DFT results

* pristine (0001) facet of hexagonal-phase La₂O₃, surface O atom (bonded to 3 La; level with the surface's top heavy atom; one of 9 alike): r2SCAN ΔSCF on r2SCAN+rVV10 geometries (remark: its lab check passed, but had no case like this; the substrate's O line converged slowly; a little less sure, as it converged slowly) O 1s binding energy shift relative to the substrate peak -0.03 eV, final-state relaxation term in BE(O 1s) − BE(substrate O 1s) 0.12 eV
* amorphous InGaZnO4 (cooled at 3 K/ps), O atom (neighbours Ga at 1.89 Å (which has 4 O), In at 2.09 Å (6 O), Zn at 2.18 Å (3 O), In at 2.18 Å (6 O); 2.99 Å from the defect) at interstitial H (charge -1; as H on metal; nearest metals Zn at 1.5 Å, Ga at 2.5 Å, Ga at 2.7 Å, In at 2.9 Å and Ga at 3.0 Å): r2SCAN ΔSCF (remark: not checked against measurements; a learned potential made the glass; usually not the lowest form at this charge; includes a lasting rearrangement of the glass; without the cell's charged background, about 0.2 eV higher per unit of positive charge) O 1s BE shift vs. mean O BE of the defect-free film 0.44 eV
* amorphous 5:1:3 indium-gallium-zinc oxide, random atom, no defects: LAK ΔSCF on r2SCAN geometries (remark: not checked against measurements; a learned potential made the glass) chemical shift of the O 1s binding energy with respect to its average in the defect-free film, averaged over the 3 O atoms bound to 2 In and 1 Ga 0.06 eV, mean O 1s core-level binding-energy shift over the 3 sites bonded to 2 In, 1 Ga and 1 Zn (relative to the O mean in the defect-free film) 0.30 eV, chemical shift of the O 1s binding energy with respect to its average in the defect-free film, averaged over the 3 O atoms bound to 2 In and 1 Zn -0.63 eV, chemical shift of the O 1s binding energy with respect to its average in the defect-free film, averaged over the 7 O atoms bound to 2 In and 2 Zn 0.11 eV, mean shift in O 1s core-electron binding energy (ΔCEBE) across the 4 sites whose first coordination shell is 3 In, measured from the O average in the defect-free film -0.48 eV, chemical shift of the O 1s binding energy with respect to its average in the defect-free film, averaged over the 5 O atoms bound to 3 In and 1 Zn -0.03 eV
* amorphous Al2O3 on amorphous InGaZnO4, O atom (bonded to 1 H at 0.97 Å, 1 Ga at 1.86 Å and 1 Al at 2.06 Å; bonded to the added H; 0.7 Å into the amorphous InGaZnO4 from the interface) at an O vacancy with added 2 H (charge +4; 1.8 Å into the amorphous InGaZnO4 from the interface) in a stack: HSE06 ΔSCF (remark: atoms' shifts narrowly missed their lab check; one small model of the interface; includes a wider rearrangement of the stack; atoms move off their sites; the passivant doesn't stay bonded at the defect; the defect has rebonded away from its first site) O 1s binding energy shift relative to the average inside the defect-free amorphous InGaZnO₄ 3.08 eV
* amorphous HfO2 with 6.7 OH per nm², O atom (bonded to H and C, and to Hf of the surface) of intact adsorbed CF3COOH, coverage 0.84 per nm²: PBEsol ΔSCF on r2SCAN+rVV10 geometries (remark: not checked against measurements; one small patch, and a learned potential made the glass; at best metastable, as a reacted form is lower; a bond of the surface opens) O 1s binding energy shift relative to O bonded to H and C in gas-phase CF₃COOH -3.74 eV
* bare NiSi(010), in the setting Pnma, whose b is the shortest axis, O atom (bonded to N, and to Si of the surface) of intact adsorbed NO, coverage 0.89 per nm²: RPBE ΔSCF on r2SCAN+rVV10 geometries (remark: not checked against measurements; the thin slab distorts; the surface is metastable, as it has a lower form; at best metastable, as a reacted form is lower) work-function-corrected O 1s binding energy shift vs. O with 2 bonded H neighbours in H₂O vapour (Φ of the adsorbate-free surface added) -4.28 eV
* (0001) GaN capped with Al₂O₃, O atom (bonded to 2 Al at 1.71 to 1.73 Å with an angle of 140°; 1.5 Å into the amorphous Al2O3 from the interface at the N face (000-1) of GaN) in a stack: PBEsol ΔSCF on HSE06 geometries (remark: atoms' shifts narrowly missed their lab check; one small model of the interface; the glass has partly ordered) O 1s BE shift (reference: mean peak position inside the amorphous Al₂O₃ film) -1.45 eV, O 1s BE shift due to initial-state effects, relative to the average BE inside the a-Al₂O₃ layer -1.04 eV, electronic relaxation contribution to the O 1s BE shift from the average over interior oxygen atoms of the amorphous Al₂O₃ -0.41 eV
* amorphous In-Ga-Zn oxide (In:Ga:Zn = 10:1:1), O atom (neighbours In at 2.07 Å (which has 5 O), In at 2.15 Å (6 O), In at 2.19 Å (6 O)), defect-free, quenched sample 2: LAK ΔSCF on r2SCAN geometries (remark: not checked against measurements; a learned potential made the glass) O 1s BE shift vs. mean O BE of the defect-free film -0.52 eV
* amorphous SiO₂ with a monoclinic HfO₂(001) overlayer, O atom (bonded to 1 Si at 1.67 Å and 2 Hf at 2.10 to 2.11 Å; 2.3 Å from the defect's centre; 0.3 Å into the monoclinic HfO2 from the interface) at an O vacancy (charge +1; spin moment 1 μB; 2.6 Å into the monoclinic HfO2 from the interface) in a stack: PBEsol ΔSCF on HSE06 geometries (remark: atoms' shifts narrowly missed their lab check; one small model of the interface; the mean of any spin-split line) EB(O 1s, with defect) − EB(O 1s, same atom without defect) 0.62 eV
* amorphous 1:3:6 indium-gallium-zinc oxide, O atom (neighbours Ga at 1.82 Å (which has 4 O), Zn at 1.97 Å (5 O), In at 2.03 Å (6 O)), pristine, quenched model 4: r2SCAN ΔSCF (remark: not checked against measurements; a learned potential made the glass) O 1s BE shift vs. mean O BE of the defect-free film -0.24 eV
* slab of orthorhombic Hf₀.₅Zr₀.₅O₂ between the (001) faces of two tungsten electrodes, with a further 6.0 O atoms per square nanometre, O atom (bonded to 2 Hf at 2.13 to 2.18 Å and 2 Zr at 2.25 to 2.30 Å; 4.1 Å into the orthorhombic Hf0.5Zr0.5O2 from the electrode's outer plane that the polarization points towards) in a stack: PBEsol ΔSCF on r2SCAN geometries (remark: atoms' shifts narrowly missed their lab check; one small model of the interface; the stack has a lower, rebuilt form; the shift's zero is unsure by a few tenths of an eV) O 1s core-level shift relative to the mean binding energy in orthorhombic Hf₀.₅Zr₀.₅O₂ 3 to 5.5 Å from the metal -0.02 eV, initial-state part of the O 1s shift (relative to the mean line 3 to 5.5 Å from the metal in the orthorhombic Hf0.5Zr0.5O2) 0.04 eV, final-state (screening) part of the O 1s shift (relative to the mean line 3 to 5.5 Å from the metal in the orthorhombic Hf0.5Zr0.5O2) -0.06 eV
* SiO2 on Si(001) under 1.5% biaxial tension, O atom (bonded to 2 Si at 1.63 to 1.64 Å with an angle of 133°; 2.5 Å from the defect's centre; 2.8 Å into the amorphous SiO2 from the interface) at an O vacancy (charge 0; 2.6 Å into the amorphous SiO2 from the interface) in a stack: HSE06 ΔSCF (remark: atoms' shifts narrowly missed their lab check; one small model of the interface) O 1s binding energy shift relative to the average inside the defect-free amorphous SiO₂ -0.51 eV
* all-amorphous ZrO₂-on-Al₂O₃ stack, O atom (bonded to 3 Al at 1.77 to 1.85 Å; 2.4 Å from the defect's centre; 3.7 Å into the amorphous Al2O3 from the interface) at an O vacancy (charge 0; 3.1 Å into the amorphous Al2O3 from the interface) in a stack: PBEsol ΔSCF on HSE06 geometries (remark: atoms' shifts narrowly missed their lab check; one small model of the interface; includes a wider rearrangement of the stack; includes this model's interface dipole) O 1s binding energy shift relative to the average inside the defect-free amorphous ZrO₂ 1.01 eV, initial-state contribution to the O 1s core-level shift relative to the mean line position inside defect-free amorphous ZrO₂ -0.17 eV, total minus initial-state O 1s BE shift, both measured from the mean line inside the amorphous ZrO₂ with the defect absent 1.18 eV
* germanium, sulfur–oxygen defect pair (S(Ge)–Oᵢ), at the measured lattice, charge 0, atom: O with 2 Ge at 1.77 to 1.81 Å, part of the defect: PBEsol ΔSCF on r2SCAN geometries (remark: such values missed their lab check; one k-point can split like atoms by about 0.3 eV) O 1s core-level binding energy shift relative to interstitial O in charge state 0 0.26 eV
* bare TiN(100), O atom (bonded to H, and to Ti of the surface) of intact adsorbed OH, coverage 0.86 per nm²: r2SCAN ΔSCF on r2SCAN+rVV10 geometries (remark: not checked against measurements) work-function-corrected O 1s binding energy shift vs. O with 2 bonded H neighbours in H₂O vapour (Φ of the adsorbate-free surface added) -6.01 eV, O 1s BE shift due to initial-state effects, relative to O with bonds to 2 H in H₂O vapor, with the adsorbate-free surface's WF added -1.55 eV, O 1s binding-energy shift due to final-state effects, relative to oxygen bonded to 2 hydrogen atoms in gaseous H₂O, after adding the work function of the surface without adsorbates -4.46 eV
* overlayer of HfO₂ on (001)-oriented InAs terminated by indium atoms, O atom (bonded to 2 Hf at 1.92 to 2.01 Å with an angle of 138°; 2.6 Å into the amorphous HfO2 from the interface) in a stack: PBEsol ΔSCF on HSE06 geometries (remark: atoms' shifts narrowly missed their lab check; one small model of the interface) O 1s BE shift (reference: mean peak position inside the amorphous HfO₂ film) -0.81 eV, O 1s BE shift due to initial-state effects, relative to the average BE inside the a-HfO₂ layer -0.65 eV, electronic relaxation contribution to the O 1s BE shift from the average over interior oxygen atoms of the amorphous HfO₂ -0.16 eV